Calculated properties

Within HISS, Lu$_{2}$P$_{3}$Zr [I4/mmm] is found to have a calculated band-gap energy of 0.00 eV.
Within HISS, Cu2HgSnTe2Se2 [Fmm2] is found to have a ΔH$_{mix}$ relative to Cu$_{2}$HgSnTe$_{4}$ (I$\bar{4}$2m) and Cu$_{2}$HgSnSe$_{4}$ (I$\bar{4}$2m) of 17.80 meV atom⁻¹.
Within LC-ωPBE, ordered CsNa$_{0.5}$Li$_{0.5}$ZnSe$_{2}$ [C222] is found to have a cell volume per atom of 26.5 Å³ per atom.
Within r²SCAN+D4+SOC, ordered Ga$_{0.5}$Al$_{0.5}$Sb [Pmn2$_{1}$] is found to have a harmonic average of the effective mass of holes over crystal directions of 0.133 m_0.
Ti2TaWN4 [I4/mmm] was studied in r2SCAN meta-GGA, where its calculated band-gap energy equals 0.00 eV.
Within vdW-DF3-opt2, CsNaMg2Sb2 [P-3m1] is found to have a calculated band-gap energy of 0.89 eV.
Ag$_{2}$MgS$_{4}$Sn [P$\bar{4}$2m] was studied in rVV10 (remark: doubtful: the gap is so narrow that the bands may be inverted), where its harmonic average of the effective mass of holes over crystal directions equals 0.237 m_0.
Al$_{2}$GaN$_{3}$ [Immm] (biaxially strained by +0.75% in the (010) plane) was studied in r2SCAN meta-GGA, where its energy difference ΔE with respect to the unstrained lattice equals 1.251 meV atom⁻¹ and its mean biaxial stress (tension positive) equals 3.228 GPa.